Calculated properties

crystal, space group, theory, result
Ba2ZrTiO6, Pmm2, PBE, effective mass of electrons 0.73 m₀
Li3PSeS3, Amm2, PBE, ΔE relative to the Cm configuration 2.185 meV per atom